An O atom (bonded to 2 In and 1 Ga; 3.62 Å from the defect) at interstitial H (charge +1; as a hydroxyl; nearest metals Zn at 2.3 Å, Ga at 2.4 Å, Zn at 2.8 Å, In at 3.0 Å and Ga at 3.1 Å) in amorphous InGaZnO4 was studied in r2SCAN meta-GGA (remark: such values missed their lab check; a learned potential made the glass; the structure isn't a minimum in HSE06; includes a lasting rearrangement of the glass), where its ¹⁷O NMR quadrupolar coupling parameter C_Q equals 3.94 MHz and its asymmetry parameter η of the electric field gradient tensor equals 0.23.
Within LAK on r²SCAN geometries, an O atom (bonded to 1 In and 2 Ga; 3.30 Å from the defect) at an O vacancy (charge 0; the missing O was bonded to 3 In and 1 Ga; nearest metals Ga at 1.6 Å, In at 1.8 Å, In at 2.4 Å, In at 2.7 Å and In at 3.4 Å) in a-InGaZnO (In:Ga:Zn = 3:1:1) (remark: such values missed their lab check; a learned potential made the glass) is found to have a ¹⁷O NMR quadrupolar coupling parameter C_Q of 5.20 MHz.
An O atom (bonded to 3 In and 1 Zn; 3.84 Å from the defect) at an O vacancy (charge +2; the missing O was bonded to 4 In; nearest metals In at 2.1 Å, In at 2.4 Å, In at 2.6 Å, In at 2.6 Å and Zn at 3.4 Å) in a-InGaZnO (In:Ga:Zn = 10:1:1) was studied in LAK on r²SCAN geometries (remark: such values missed their lab check; a learned potential made the glass), where its ¹⁷O NMR quadrupolar coupling parameter C_Q equals -2.69 MHz.
An O atom (neighbours Ga at 1.89 Å (which has 4 O), In at 2.07 Å (4 O), In at 2.30 Å (6 O); 2.07 Å from the defect) at an O vacancy (charge +2; the missing O was bonded to 4 In; nearest metals In at 2.1 Å, In at 2.2 Å, In at 2.6 Å, In at 2.9 Å and In at 3.5 Å) in a-InGaZnO (In:Ga:Zn = 2:1:1) was studied in r2SCAN meta-GGA (remark: such values missed their lab check; a learned potential made the glass), where its ¹⁷O NMR quadrupolar coupling parameter C_Q equals 6.45 MHz and its asymmetry parameter η of the electric field gradient tensor equals 0.44.